First-principles data

HfZrTaTeSe₅ (space group Cm, monoclinic)
functional: HSE06+D3(BJ)
volume: 23.2 Å³ per atom

PtNi₂ (space group C2/m, monoclinic)
functional: PET-OMat-S (machine-learned potential)
volume: 12.5 Å³ per atom

Mg3TiRh4 (space group R-3m)
functional: DFT-PBEsol
volume: 14.5 Å³ per atom

WMn₂Ga (space group Fm-3m, cubic)
functional: DFT-r2SCAN
remark: doubtful
volume: 14.2 Å³ per atom

Zn₃Se₂Te (space group I-4m2, tetragonal)
functional: DFT-r2SCAN
volume: 24.6 Å³ per atom

Ti₃W₃Al₂ (space group R32, rhombohedral)
functional: DFT-PBEsol
volume: 15.5 Å³ per atom

Cs2SiH6 (space group Fm-3m)
functional: DFT-HSE06
volume: 17.3 Å³ per atom

ordered PtTe₀.₈₇₅Se₀.₁₂₅ (space group R3m, rhombohedral)
functional: r²SCAN+D3(BJ)
volume: 22.4 Å³ per atom

SeS₇ (space group P1, triclinic)
functional: MACE-MPA-0+D3(BJ) (machine-learned potential)
volume: 27.3 Å³ per atom

YRuSi (space group Pnma, orthorhombic)
functional: PET-OMat-S (machine-learned potential)
volume: 18.0 Å³ per atom

YAgSeTe (space group C2/m, monoclinic)
functional: DFT-PBEsol
volume: 26.1 Å³ per atom

Au₂CuZrTe₄ (space group Fmm2, orthorhombic)
functional: SevenNet-0 (machine-learned potential)
volume: 31.0 Å³ per atom